Simulation summary

GeSc2Te4 (I-4m2, tetragonal) | PBE (remark: doubtful: it includes the strain energy of another functional's geometry) | E_form: -0.8 eV per atom
SnSSe (P-3m1, trigonal), atomically thin sheet, 2 layers thick | PBE0@PBE | E_vac − E_VBM: 6.9 eV
CaPbHfTiO6 (Pm) | PBEsol | ρ: 7.200 g/cm³ | average nearest-neighbor distance ⟨d_NN⟩: 2.018 Å | unit cell dimension a: 4.196 Å | lattice constant b: 3.964 Å | c: 7.900 Å | lattice parameter β (conventional cell): 90.00 °
Mn3Ga(0001) slab (P6_3/mmc, hexagonal), 6.1 Å thick film | LDA | average nearest-neighbor distance ⟨d_NN⟩: 2.356 Å | distance between the top and bottom atomic planes of the slab: 4.658 Å | smallest interatomic separation: 2.285 Å
GeSi2N4 (Cc, monoclinic) | SCAN | calculated width of the largest electronic gap close to E_F: 3.809 eV | calculated occupied-unoccupied gap: 3.809 eV
AuIn4(110) slab (Ccce, orthorhombic), 11.4 Å thick film | PBEsol | density of states within about 0.2 eV of the Fermi energy: 0.388 states/eV per atom
Sn2Si3C2Ge3 (R3m), (11-20) surface, 7.5 Å film | PBEsol | work function: 4.5 eV
Ta2MoCo(110) slab (Fm-3m, cubic), 4.5 Å thick film | MACE-MPA-0 (machine-learned potential) | surface energy per unit area: 2.3 J m-2
NbWTe4 (P-6m2), neutral Nb vacancy, 24-atom cell | rev-vdW-DF2 | density of states within about 0.4 eV of the Fermi energy: 0.347 states/eV per atom
MoSiC2 (P3m1), (11-20) surface, 7.8 Å film | r²SCAN | work function: 4.6 eV
WSiC2 (P6_3mc, hexagonal) | rSCAN | density of states within about 0.4 eV of the Fermi energy: 0.365 states/eV per atom
TiAg3 (Pm-3m), (111) surface, 9.4 Å film | LDA (VWN) | total magnetic moment per atom: 0.4 μ_B/atom
ordered Ge0.5Si2.5N4 (Pm, monoclinic) | HSE06@PBE | calculated width of the largest electronic gap close to E_F: 5.634 eV | calculated occupied-unoccupied gap: 5.634 eV
ordered AlP0.75As0.25 (Amm2, orthorhombic) | PBE+D3 (remark: doubtful: it includes the strain energy of another functional's geometry) | E_form: -0.6 eV per atom
ZrTa2C3(001) slab (Immm, orthorhombic), 14.5 Å thick film | PBE | surface energy per unit area: 3.6 J m-2
2H-tantalum disulfide, atomically thin sheet, 1 monolayer | LDA | cleavage energy: 0.2 J m-2
Ta2NbN3 (P-6), neutral Ta-on-Nb antisite, 36-atom cell, from the pure elements | LDA | ΔE_f: 0.0 eV
Hf3SSe5 (R3, rhombohedral), atomically thin sheet, 2 layers thick | r2SCAN+D3(BJ) | CBM depth below vacuum: 5.0 eV
Al6Ga2Te3Se5 (Pm, monoclinic) | MACE-MPA-0+D3(BJ) (machine-learned potential) | bulk elastic modulus: 30 GPa
Pb2SnS2Se(010) slab (Cm, monoclinic), 6.4 Å thick film | r²SCAN (remark: doubtful: it includes the strain energy of another functional's geometry) | surface energy per unit area: 0.4 J m-2
In5N2P2As(100) slab (I-4m2, tetragonal), 5.9 Å thick film | LDA | CBM depth below vacuum: 4.9 eV
zinc metastannate(001) slab (C2/m, monoclinic), 17.6 Å thick film | PBEsol | E_vac − E_VBM: 7.7 eV
InGaPAs (R3m, rhombohedral) | LDA | calculated occupied-unoccupied gap: 0.020 eV
SnSi5 (Imm2, orthorhombic) | PBEsol | volume: 22 Å3/atom